crystal & space group & theory & bulk modulus B [GPa] & lab value \\
\hline
Zr$_5$Rh intermetallic & Cmmm & r2SCAN & 104 & - \\
Hg$_3$S$_2$F$_2$ & I2$_1$3 & r2SCAN & 40 & - \\
Y$_8$BTe$_4$S$_3$ & R-3m & r²SCAN+rVV10 & 79 & - \\
VO(SeO$_4$) & C2/c & r2SCAN & 77 & - \\
Sc$_2$IrCuIn$_4$ intermetallic & Amm2 & r2SCAN & 100 & - \\
Y3NiRh2 & P-3m1 & r2SCAN & 105 & - \\
scandium copper carbide Sc$_3$CuC$_2$ & P6$_3$/mmc & r2SCAN & 96 & - \\
calcium lanthanum iridium oxide CaLa$_2$IrO$_6$ & P2$_1$/c & r2SCAN & 154 & - \\
Ni$_4$Sb$_3$Se$_5$ & R3 & r2SCAN & 97 & - \\
Sc2NiCu & Fm-3m & r2SCAN & 106 & - \\
MnP-type WP & Pnma & r2SCAN & 230 & - \\
γ-TiAl & P4/mmm & r2SCAN & 115 & TiAl (γ, P4/mmm): bulk modulus = 110 GPa (298 K) \\